DFT results

Compound, Case, Functional, Remark, Result
a-Si3N4 with 4.3 NH2/nm² and 4.3 NH/nm², "reaction N-H* + Ru(tmm)(CO)3 → N-Ru(CO)3(tmm·H)* (Ru(tmm)(CO)3 = tricarbonyl(trimethylenemethane)ruthenium) at a full inhibitor layer of butanal (bound by butanal → C4H8O*; 0.9 per nm²), cell footprint 1.16 nm², gas pressure set to 10 Pa", transition-state theory on rev-vdW-DF2//r2SCAN+rVV10, "not checked against measurements; from a constrained structure, not a true saddle; its edge-sharing tetrahedra may be unusually reactive; one patch of a glass that a learned potential made; the product can fall back, so it assumes a further step that takes 1 s; the slab has a lower form; the true top may be higher; with estimated vibrations", "log10(net TOF / s⁻¹) at 150 °C, without competing reactions -11.6; log10(net TOF / s⁻¹) at 250 °C, without competing reactions -12.0; log10(net TOF / s⁻¹) at 350 °C, without competing reactions -12.2"
amorphous TiO2 film surface with an areal OH density of 4.1/nm², "reaction Ru(tmm)(CO)3 → Ru(tmm)(CO)2* + CO (Ru(tmm)(CO)3 = tricarbonyl(trimethylenemethane)ruthenium) at a full inhibitor layer of pyridine (bound by pyridine + H* → C5H6N*; 1.4 per nm²), less one molecule per cell,, cell footprint 1.46 nm², gas pressure set to 10 Pa", transition-state theory on optB88-vdW//r2SCAN+rVV10, not checked against measurements; an unconfirmed saddle; one patch of a glass that a learned potential made; with estimated vibrations, "log10(net TOF / s⁻¹) at 150 °C, without competing reactions -12.2; log10(net TOF / s⁻¹) at 250 °C, without competing reactions -10.1; log10(net TOF / s⁻¹) at 350 °C, without competing reactions -8.6"
bare Cu(111), "reaction [C6H5S]* + Hf(NMe2)4 → NMe2* + [C6H5S]Hf(NMe2)3 (Hf(NMe2)4 = tetrakis(dimethylamido)hafnium) at a full inhibitor layer of benzenethiol (bound by PhSH → C6H5S* + ½ H2; 5.4 per nm²), 1.48 nm² cell, gas at 10 Pa", transition-state theory on optB88-vdW//r2SCAN+rVV10, "not checked against measurements; a lower path may exist; an inhibitor lifts off the surface, over an unknown barrier; from a constrained structure, not a true saddle; the final products' energy is unknown; with estimated vibrations", "log10(net TOF / s⁻¹) at 150 °C, without competing reactions -125.8; log10(net TOF / s⁻¹) at 250 °C, without competing reactions -102.8; log10(net TOF / s⁻¹) at 350 °C, without competing reactions -87.1"
clean (110) facet of W, "reaction SiMe3(OMe) → SiMe3* + OMe* (SiMe3(OMe) = methoxytrimethylsilane), cell footprint 1.13 nm², gas pressure set to 10 Pa", transition-state theory on rev-vdW-DF2//r2SCAN+rVV10, "this method missed its lab check on sticking probabilities; the product can fall back, so it assumes a further step that takes 1 s; with estimated vibrations", "log10(net TOF / s⁻¹) at 150 °C, without competing reactions 1.3; log10(net TOF / s⁻¹) at 250 °C, without competing reactions 0.5; log10(net TOF / s⁻¹) at 350 °C, without competing reactions -0.4; log10(net TOF / s⁻¹) at 450 °C, without competing reactions -2.1"
"monoclinic ZrO2(-111), hydroxylated (4.5 bridging OH per nm²)", "reaction O-H* + Ru(tmm)(CO)3 → O-Ru(CO)3(tmm·H)* (Ru(tmm)(CO)3 = tricarbonyl(trimethylenemethane)ruthenium) at a full inhibitor layer of butanethiol (bound by BuSH + OH* → C4H9S* + H2O; 3.0 per nm²), cell footprint 1.33 nm², gas pressure set to 10 Pa", transition-state theory on ωB97M-V//r2SCAN+rVV10, "not checked against measurements; other bonds change too; the product can fall back, so it assumes a further step that takes 1 s; with estimated vibrations", "log10(net TOF / s⁻¹) at 150 °C, without competing reactions -14.2; log10(net TOF / s⁻¹) at 250 °C, without competing reactions -14.0; log10(net TOF / s⁻¹) at 350 °C, without competing reactions -13.9"
amorphous SiO2 with 4.1 OH per nm², "reaction [C4H7O2]* + HfCl4 → Cl* + [C4H7O2]HfCl3 at a full inhibitor layer of butanoic acid (bound by nPrCOOH + OH* → C4H7O2* + H2O; 3.4 per nm²), 1.45 nm² cell, gas at 10 Pa", transition-state theory on rev-vdW-DF2//r2SCAN+rVV10, not checked against measurements; an unconfirmed saddle; one patch of a glass that a learned potential made; the separated products may be too high; the slab has a lower form; with estimated vibrations, "log10(net TOF / s⁻¹) at 150 °C, without competing reactions -5.2; log10(net TOF / s⁻¹) at 250 °C, without competing reactions -2.5; log10(net TOF / s⁻¹) at 350 °C, without competing reactions -2.2"
(2×1)-reconstructed Si(100) with each dimer capped by one NH2 and one H (NH2 groups all on the same side of the row), "reaction Si-H* + SiMe3(NMe2) → Si-NMe2* + SiHMe3 (SiMe3(NMe2) = (dimethylamino)trimethylsilane), cell footprint 1.18 nm², gas pressure set to 10 Pa", transition-state theory on ωB97M-V//r2SCAN+rVV10, "r2SCAN+rVV10 missed its lab check on sticking probabilities; a higher saddle may lie on the way; an unconfirmed saddle; from a constrained structure, not a true saddle; with estimated vibrations", "log10(net TOF / s⁻¹) at 150 °C, without competing reactions -15.2; log10(net TOF / s⁻¹) at 250 °C, without competing reactions -13.0; log10(net TOF / s⁻¹) at 350 °C, without competing reactions -11.5; log10(net TOF / s⁻¹) at 450 °C, without competing reactions -10.4"
bare TiN(100), "reaction [C4H7O]* + Mo(PhEt)2 → [C4H7O]Mo(PhEt)* + PhEt (Mo(PhEt)2 = bis(ethylbenzene)molybdenum) at a full inhibitor layer of butanal (bound by butanal → C4H7O* + ½ H2; 5.6 per nm²), less one molecule per cell,, 1.78 nm² cell, gas at 10 Pa", transition-state theory on r2SCAN+rVV10, "not checked against measurements; from a constrained structure, not a true saddle; the true top may be higher; with estimated vibrations", "log10(net TOF / s⁻¹) at 150 °C, without competing reactions -13.7; log10(net TOF / s⁻¹) at 250 °C, without competing reactions -10.8; log10(net TOF / s⁻¹) at 350 °C, without competing reactions -8.9"
clean (111) facet of Pt, "reaction HfCl4 → HfCl3* + Cl* at a full inhibitor layer of bis(dimethylamino)dimethylsilane (bound by SiMe2(NMe2)2 → SiC6H17N2* + ½ H2; 1.2 per nm²), less one molecule per cell,, cell footprint 1.67 nm², gas pressure set to 10 Pa", transition-state theory on optB88-vdW//r2SCAN+rVV10, "not checked against measurements; an unconfirmed saddle; the product can fall back, so it assumes a further step that takes 1 s; with estimated vibrations", "log10(net TOF / s⁻¹) at 150 °C, without competing reactions -2.4; log10(net TOF / s⁻¹) at 250 °C, without competing reactions -1.8; log10(net TOF / s⁻¹) at 350 °C, without competing reactions -1.3"
a-WO3 with 4.1 OH/nm² (W native oxide model), "reaction C4H9S* + H2O → BuSH + OH* at a full inhibitor layer of butanethiol (bound by BuSH + OH* → C4H9S* + H2O; 4.1 per nm²), cell footprint 1.46 nm², gas pressure set to 10 Pa", transition-state theory on rev-vdW-DF2//r2SCAN+rVV10, "r2SCAN+rVV10 missed its lab check on layers' densities and losses; an approximate top, which may be no true saddle; one patch of a glass that a learned potential made; the loss may only thin the layer; with estimated vibrations", "log10(net TOF / s⁻¹) at 150 °C, without competing reactions -9.8; log10(net TOF / s⁻¹) at 250 °C, without competing reactions -7.3; log10(net TOF / s⁻¹) at 350 °C, without competing reactions -5.6; log10(net TOF / s⁻¹) at 450 °C, without competing reactions -4.3"
amorphous HfO2 film surface with an areal OH density of 6.7/nm², "reaction O-H* + HfCp(NMe2)3 → O-Hf(C5H5)(NMe2)2* + HNMe2 (HfCp(NMe2)3 = (cyclopentadienyl)tris(dimethylamido)hafnium) at a full inhibitor layer of methanethiol (bound by MeSH + OH* → CH3S* + H2O; 3.3 per nm²), less one molecule per cell,, cell footprint 1.19 nm², gas pressure set to 10 Pa", transition-state theory on r2SCAN+rVV10, not checked against measurements; a spectator ligand has slipped on or left its metal; one patch of a glass that a learned potential made; with estimated vibrations, "log10(net TOF / s⁻¹) at 150 °C, without competing reactions 3.6; log10(net TOF / s⁻¹) at 250 °C, without competing reactions 2.1; log10(net TOF / s⁻¹) at 350 °C, without competing reactions 1.0"
clean (110) facet of Mo, "reaction [C2H5O]* + MoO2Cl2 → Cl* + [C2H5O]MoO2Cl* at a full inhibitor layer of ethanol (bound by EtOH → C2H5O* + ½ H2; 5.9 per nm²), cell footprint 1.54 nm², gas pressure set to 10 Pa", transition-state theory on rev-vdW-DF2//r2SCAN+rVV10, "not checked against measurements; from a constrained structure, not a true saddle; other bonds change too; the adsorbed precursor is ionized, so this holds only at about one per cell; the separated products may be too high; the top may be a constrained point on the way into the layer; with estimated vibrations", "log10(net TOF / s⁻¹) at 250 °C, without competing reactions 2.3; log10(net TOF / s⁻¹) at 400 °C, without competing reactions 1.7; log10(net TOF / s⁻¹) at 550 °C, without competing reactions 1.3"
amorphous Al2O3 film surface with an areal OH density of 7.2/nm², "reaction Mo(cht)(CO)3 → Mo(cht)(CO)2* + CO (Mo(cht)(CO)3 = tricarbonyl(cycloheptatriene)molybdenum) at a full inhibitor layer of ethanol (bound by EtOH + OH* → C2H5O* + H2O; 5.4 per nm²), less one molecule per cell,, cell footprint 1.11 nm², gas pressure set to 10 Pa", transition-state theory on ωB97M-V//r2SCAN+rVV10, "not checked against measurements; a spectator ligand has slipped on or left its metal; from a constrained structure, not a true saddle; one patch of a glass that a learned potential made; the separated products may be too high; the slab has a lower form; with estimated vibrations", "log10(net TOF / s⁻¹) at 150 °C, without competing reactions -26.3; log10(net TOF / s⁻¹) at 250 °C, without competing reactions -21.7; log10(net TOF / s⁻¹) at 350 °C, without competing reactions -18.5"
amorphous Ta2O5 (4.7 OH/nm²) after dissociative adsorption of MoCl5 to MoCl4* and Cl* (one surface O transferred to Mo in the relaxed product), "reaction MoOCl4* + H2 → MoHCl4(OH)*, cell footprint 1.27 nm², gas pressure set to 10 Pa", transition-state theory on optB88-vdW//r2SCAN+rVV10, "not checked against measurements; a higher saddle may lie on the way; one patch of a glass that a learned potential made; the precursor's own reaction is doubtful; the product can fall back, so it assumes a further step that takes 1 s; the reference surface relaxed to a lower form; the slab has a lower form; with estimated vibrations", "log10(net TOF / s⁻¹) at 150 °C, without competing reactions -23.3; log10(net TOF / s⁻¹) at 250 °C, without competing reactions -21.1; log10(net TOF / s⁻¹) at 350 °C, without competing reactions -19.6; log10(net TOF / s⁻¹) at 450 °C, without competing reactions -18.5"
Cu2O(100) with 5.6 bridging OH/nm² (model of native copper oxide), "reaction [C2H5O]* + HfCl4 → Cl* + [C2H5O]HfCl3 at a full inhibitor layer of ethanol (bound by EtOH + OH* → C2H5O* + H2O; 5.6 per nm²), less one molecule per cell,, cell footprint 1.43 nm², gas pressure set to 10 Pa", transition-state theory on r2SCAN+rVV10, "not checked against measurements; from a constrained structure, not a true saddle; in the adsorbed product the ligand only bridges to the surface; other bonds change too; with estimated vibrations", "log10(net TOF / s⁻¹) at 150 °C, without competing reactions 2.5; log10(net TOF / s⁻¹) at 250 °C, without competing reactions 1.9; log10(net TOF / s⁻¹) at 350 °C, without competing reactions 1.6"
bare Co(0001), "reaction MoO2Cl2 → MoO2Cl* + Cl* at a full inhibitor layer of 3-hexyne (bound by hexyne → C6H9* + ½ H2; 3.4 per nm²), less one molecule per cell,, 1.47 nm² cell, gas at 10 Pa", transition-state theory on r2SCAN+rVV10, "not checked against measurements; from a constrained structure, not a true saddle; the product can fall back, so it assumes a further step that takes 1 s; the reference layer relaxed to a lower form; with estimated vibrations", "log10(net TOF / s⁻¹) at 250 °C, without competing reactions 0.6; log10(net TOF / s⁻¹) at 400 °C, without competing reactions 0.5; log10(net TOF / s⁻¹) at 550 °C, without competing reactions 0.4"